Simulation summary

Mo<sub>2</sub>Cr<sub>3</sub>V<sub>4</sub> (Cm, No. 8) by DFT (r2SCAN) => volume 13.1 Å³/atom
Al<sub>4</sub>AsSb<sub>3</sub> (P3m1, No. 156) by EV93 (remark: doubtful) => mean electronic relative permittivity 10.25, long-wavelength refractive index (mean over directions) 3.202
PH<sub>4</sub>I (P4/nmm, No. 129) by HSE06+D3 => calculated band gap 4.81 eV
BiBaS<sub>2</sub>F(100) surface (P4/nmm, No. 129), 10.3 Å film by DFT (LDA) => electron affinity 4.49 eV
SnPd<sub>6</sub>Te<sub>2</sub> (P31m, No. 157), point defect Se<sub>Te</sub>, 1 in 12 by DFT (PBEsol) => substitution energy 0.12 eV
In<sub>2</sub>ZnMg<sub>6</sub> (P-62m, No. 189), neutral point defect Vac<sub>In</sub>, 27-atom cell, from the pure elements by TM (remark: doubtful: it includes the strain energy of another functional's geometry) => formation energy 1.26 eV
Mg5Bi, (10-10) film, about 8 Å thick ({11-20} on the underlying hexagonal axes), with Al for the outermost Mg by DFT (LDA) (remark: doubtful) => density of states within about 0.2 eV of the Fermi level 0.317 states/eV per atom
alpha-vanadium pentoxide (Pmmn, No. 59), point defect P<sub>V</sub>, 1 in 8 by r2SCAN+D3(BJ) => calculated widest gap near the Fermi level 1.787 eV, calculated gap between filled and empty levels 1.787 eV; vs experimental value: undoped V2O5 (Pmmn): band gap 2.2 eV
AlAu<sub>2</sub>Ca (Cmcm, No. 63) by DFT (r2SCAN) => density of states within about 0.4 eV of the Fermi level 0.353 states/eV per atom
MoCr4Ir (F-43m), Co substituting for Ir, 1 in 4 by DFT (PBEsol) => lattice constant a 6.640 Å, mean distance from the doped site to its 16 nearest neighbours 2.768 Å, change in volume per atom -0.735 %
CuAgF<sub>6</sub>(10-10) surface (R-3, No. 148), 4.5 Å film by optPBE-vdW => electron affinity 8.48 eV
W3MoS2Te6 (Pmm2), Sc substituting for W (site 3 of 3), 1 in 6 by DFT (r2SCAN) (remark: doubtful: it includes the strain energy of another functional's geometry) => substitution energy -1.04 eV
Ti5Ni3 (P4/mmm) by DFT (PBEsol) => formation energy -0.32 eV/atom
BiNO<sub>4</sub> (Aem2, No. 39), sheet, 1 layer by HSE06+D3 => mean distance to the nearest neighbour 1.566 Å, height between the outermost atoms 9.065 Å, lattice constant a 5.665 Å, lattice constant b 5.779 Å
rorisite (CaFCl) (P4/nmm, No. 129), under +1.2% of biaxial strain in the (001) plane by hybrid DFT (HSE06) => calculated widest gap near the Fermi level 7.233 eV, calculated gap between filled and empty levels 7.233 eV
Be12Ti (C2/m), neutral Be vacancy (12-fold site), 26-atom cell by DFT (r2SCAN) => density of states within about 0.4 eV of the Fermi level 0.210 states/eV per atom
AlCu<sub>2</sub>Ta(110) surface (P4mm, No. 99), 8.0 Å film by DFT (PBEsol) => density of states within about 0.2 eV of the Fermi level 0.613 states/eV per atom
InZr<sub>3</sub>, (0001) film, about 10 Å thick, with Sn for the outermost In by DFT (LDA) => calculated band gap 0.00 eV
Fr2NiH3F (Fmm2) by DFT (r2SCAN) (remark: doubtful) => hole mass (harmonic mean over directions) 6.819 m_e
La<sub>8</sub>Ge<sub>3</sub>AsTe<sub>4</sub> (R-3m, No. 166), neutral point defect Vac<sub>Te</sub> (site 2 of 2), 32-atom cell by hybrid DFT (HSE06) => density of states within about 0.4 eV of the Fermi level 0.321 states/eV per atom
InGa3BP5 (R3m), (11-20) surface, 7.6 Å film by HISS => ionization energy 5.98 eV
CuAg<sub>8</sub> (P-3m1, No. 164), neutral point defect Cu<sub>i</sub>, 36-atom cell by HISS => density of states within about 0.4 eV of the Fermi level 0.223 states/eV per atom
Ba5Mg (C2/m), (100) surface, 13.6 Å film by hybrid DFT (HSE06) (remark: doubtful: it includes the strain energy of another functional's geometry) => surface energy 0.30 J/m2
YLa<sub>2</sub>Mg<sub>5</sub> (I4/mmm, No. 139) by PET-MAD-S 1.6 (machine-learned potential) (remark: without LO-TO splitting) => highest zone-center phonon frequency 222 cm-1
iron (Fe), (0001) film, about 8 Å thick by hybrid DFT (HSE06) (remark: doubtful) => work function 4.94 eV
pseudowollastonite-type strontium metasilicate, point defect K<sub>Sr</sub> (site 2 of 2), 1 in 6 by optB88-vdW (remark: doubtful: it includes the strain energy of another functional's geometry) => substitution energy 5.31 eV
AsMnO8Y2(100) surface (No. 119), 10.6 Å slab by DFT (r2SCAN) => largest spin moment on one atom 1.530 μB
ramsdellite TiO2 (Pnma) by DD-RSH-CAM => calculated widest gap near the Fermi level 5.217 eV, calculated gap between filled and empty levels 5.217 eV; vs experimental value: TiO2 (anatase, I41/amd): band gap 3.2 eV
AgAu<sub>2</sub> (Pnma, No. 62), neutral point defect Au<sub>Ag</sub>, 24-atom cell by DFT (r2SCAN) => density of states within about 0.4 eV of the Fermi level 0.250 states/eV per atom
ZnV<sub>2</sub>N(11-20) surface (R-3m, No. 166), 4.3 Å film by SG4 (remark: doubtful: it includes the strain energy of another functional's geometry) => surface energy 2.55 J/m2
Ag3Sn (Pm-3m), Li substituting for Ag, 1 in 24 by hybrid DFT (HSE06) => substitution energy -0.74 eV
Zr2Nb2C3 (C2/m) by DFT (r2SCAN) => lattice constant a 10.97 Å, lattice constant b 3.273 Å, lattice constant c 5.547 Å, density 6.951 g/cm³, mean distance to the nearest neighbour 2.208 Å, β of the conventional cell 104.0 °